Computed values

Calculations on Mo$_3$TiS$_5$Te$_3$ (P3m1) with rVV10 yield a heat of formation of -0.71 eV per atom.